Formula, Method, Remark, (+2/0) transition level standard deviation over sites at the upper edge of the valence band [eV], "Standard deviation of the (+2/0) charge transition level above the VBM, across sites at the top of the valence band [eV]"
self-trapped holes (a peroxide at charge +2) in amorphous In-Ga-Zn oxide (In:Ga:Zn = 4:2:3), HSE06, "a learned potential made the glass; not checked against measurements, and a related check on crystals missed", 0.17, 0.15